Formula	Symmetry	Case	Functional	Maximum persistent local magnetic moment along one axis in the paramagnetic state (DMFT) [μB]	Largest instantaneous local magnetic moment along one axis from DMFT [μB]
CuSiO3	P21/c	double counting: following, bands: r2scan, kelvin: 600	r2SCAN+DMFT at 600 K with no U on the anions, paramagnetic	0.82	0.91